Calculated properties

Cr on Ga's site in zinc-blende GaAs in F-43m (in its lowest form at each charge) was studied in hybrid DFT (HSE06), where its transition level above the valence band top at a hydrostatic volume change of -1.5% (0/-1) equals 0.606 eV, its transition level above the valence band top at a hydrostatic volume change of +1.5% (0/-1) equals 0.570 eV, its transition level above the valence band top at -2% biaxial strain in the (001) plane in the most favourable orientation (0/-1) equals 0.584 eV, its transition level above the valence band top at +2% biaxial strain in the (001) plane in the most favourable orientation (0/-1) equals 0.376 eV, its transition level above the valence band top at -1% strain under uniaxial stress along [110] in the most favourable orientation (0/-1) equals 0.533 eV and its transition level above the valence band top at +1% strain under uniaxial stress along [110] in the most favourable orientation (0/-1) equals 0.569 eV.
A substitutional Al dopant neighboring a substitutional Pt dopant in elemental silicon (ground-state configuration in each charge state) was studied in hybrid DFT (HSE06), where its transition level above the valence band top at a hydrostatic volume change of -1.5% (+1/0) equals 0.352 eV, its transition level above the valence band top at a hydrostatic volume change of +1.5% (+1/0) equals 0.357 eV, its transition level above the valence band top at -2% biaxial strain in the (001) plane in the most favourable orientation (+1/0) equals 0.171 eV, its transition level above the valence band top at +2% biaxial strain in the (001) plane in the most favourable orientation (+1/0) equals 0.123 eV, its transition level above the valence band top at -1% strain under uniaxial stress along [110] in the most favourable orientation (+1/0) equals 0.253 eV and its transition level above the valence band top at +1% strain under uniaxial stress along [110] in the most favourable orientation (+1/0) equals 0.255 eV.